Computed values

ωB97X-D3(BJ) run on transition state of the gas-phase reaction Al(CH3CH(CH3)O)(CH3)2 + cyclo[CH2SiH2CH2SiH2] → Al(CH2SiH2CH2SiH2CH3)(CH3CH(CH3)O)(CH3), singlet path; second reactant: a molecular model of a carbosilane ring of two Si; surface modeled: a low-k organosilicate (remark: another of the model's groups binds in the highest saddle, which may lie too low) finished: bond-forming Si···C distance = 2.29 Å, BO_Mayer(Si–C) of the forming bond = 0.51
r²SCAN+rVV10 on rescaled rev-vdW-DF2 geometries run on single germanium atom substituted into the copper lattice 3.6 Å beneath the (100) face (remark: the same calculation in rev-vdW-DF2 missed its lab check on pure metals) finished: substitutional energy of Ge at the Cu site (μ_Ge and μ_Cu from the pure solids) = 0.00 eV, segregation energy relative to the equivalent site 5.4 Å below the surface (negative if this site is favored) = 0.03 eV
r²SCAN+rVV10//rev-vdW-DF2 run on elementary step CH3C(CH2)CCH* → CH2C(CH2)CCH* + H* on the Ru/Si-terminated (110) surface of RuSi in the CsCl structure type (remark: the same calculation in rev-vdW-DF2 missed its lab check) finished: intrinsic activation energy of the surface step, from the adsorbed reactant = 1.39 eV, ETS − E(gas-phase reactant) = -1.32 eV
r²SCAN+rVV10 run on t-phase HfO2 (space group P42/nmc) with 3.12 cation% Ce, σ = 0, single SQS configuration, Hf31CeO64 (remark: this method missed its lab check; functionals disagree widely) finished: tr(ε^S)/3 (static, relative) = 77.7, smallest principal component of the clamped static dielectric tensor = 17.5, middle eigenvalue of the static dielectric tensor at fixed strain = 106.0, largest principal static dielectric constant at fixed strain = 109.6